- AsCu5Se6 (C2/m, No. 12): r²SCAN lattice constant a 6.403 Å, lattice constant b 10.94 Å, unit-cell edge length c 6.389 Å
- LaMg8 (110) (I4/mmm, No. 139), 6.8 Å film: r2SCAN+SOC (remark: doubtful: it includes the strain energy of another functional's geometry) surface formation energy 0.78 J/m^2
- HoVO4 (I41/amd), (100) surface, 3.6 Å film: PBEsol magnetic moment per atom 0.67 Bohr magnetons per atom
- Co5Fe9Mn2 (P4/mmm, No. 123), Au substitutional on Co (site 3 of 3), 1 in 10: BEEF-vdW (remark: doubtful: it includes the strain energy of another functional's geometry) substitution energy 1.30 eV
- AgAl4Au3La2 (P-4m2, No. 115), neutral La vacancy, 30-atom cell, from the pure elements: HSE06 (remark: doubtful: it includes the strain energy of another functional's geometry) energy of formation 4.34 eV
- HfTa3C2As2 (P3m1), (11-20) surface, 8.3 Å film: r2SCAN+SOC electronic DOS in a window of about ±0.2 eV centered on the Fermi energy 0.428 states/eV per atom
- GaO4Ta (110) (C2/m, No. 12), 3.6 Å film: HSE12s computed direct band gap 5.738 eV
- Ag2Br6Rh (P-31m, No. 162), neutral O interstitial defect, 27-atom cell: r2SCAN+rVV10 electronic DOS in a window of about ±0.4 eV centered on the Fermi energy 0.710 states/eV per atom
- CeRuSn (C2/m), (001) surface, 19.2 Å film: LDA computed band gap E_g 0.00 eV
- Y2VIrRh2 (C2/m): LAK (remark: doubtful: it includes the strain energy of another functional's geometry) energy relative to the composition-weighted average of Y2VIr3 and Y2VRh3 in their R-3m forms -7.775 meV per atom
- Al3In3P5Sb (Cm, No. 8), neutral Li interstitial defect, 36-atom cell, from the pure elements: r²SCAN (remark: doubtful) energy of formation 0.37 eV
- Ba2Cu3O6Sm (101) (P4/mmm, No. 123), 3.7 Å film: PBEsol surface formation energy 0.87 J/m^2
- Au2PSr (I-4m2, No. 119): r²SCAN lattice constant a 4.378 Å, unit-cell edge length c 9.618 Å
- TiGeO4 (P21/c), (001) surface, 9.8 Å film: r²SCAN ⟨d_NN⟩ 1.842 Å, film thickness measured between the outermost atomic centers 8.860 Å, shortest interatomic distance d_min 1.794 Å
- CrNi5Zn4 (P4/mmm, No. 123): r2SCAN+rVV10 computed band gap E_g 0.00 eV
- Fe4Hf7Ta4Ti (C2/m, No. 12): MACE-MPA-0 (machine-learned potential) bulk modulus B 143 GPa
- In5P2Sb3 (Immm), (010) surface, 8.7 Å film: LDA work function Φ 4.85 eV
- VSe (Cmcm): r2SCAN+rVV10 largest local spin magnetic moment μ_spin 2.510 Bohr magnetons
- wolframite-type NiMoO4 (P2/c), Ti substituting for Mo, 1 in 8: HSE06 (remark: not the ground state; doubtful: it includes the strain energy of another functional's geometry) substitution energy 0.85 eV
- GeO6SrTe (11-20) (P312, No. 149), 5.1 Å film: r²SCAN surface formation energy 1.10 J/m^2
- Ga2Pd2PtRh (Pmc2_1, No. 26): r²SCAN electronic DOS in a window of about ±0.4 eV centered on the Fermi energy 0.452 states/eV per atom
- Ag3Pt (P-6m2, No. 187): PET-MAD-S 1.6 (machine-learned potential) G_VRH 37.11 GPa, Young's modulus (Voigt–Reuss–Hill average) 100.8 GPa, c11 208.0 GPa, c12 98.47 GPa, c13 70.30 GPa, c33 182.5 GPa
- PtSTe (Cm, No. 8): rVV10 formation energy from the elements -0.34 eV per atom
- Cl6NaRb2Rh (10-10) (P-3m1, No. 164), 12.0 Å film: HSEsol electron affinity (EA) 2.93 eV